TaAlLiP3 (Ama2, No. 40)
functional: PET-MAD-S 1.6 (machine-learned potential)
atomic volume: 20.0 Å3/atom

Sc5N4P (I4/m, No. 87), (001) in-plane biaxial strain of +2.25%
functional: PET-MAD-S 1.6 (machine-learned potential)
atomic volume: 13.2 Å3/atom

ordered In0.5Al0.5Sb (R3m, No. 160), (0001) in-plane biaxial strain of +0.75%
functional: DFT (PBEsol)
atomic volume: 32.2 Å3/atom

Al2CuIr (P4/mmm, No. 123)
functional: PET-OMat-S (machine-learned potential)
atomic volume: 13.5 Å3/atom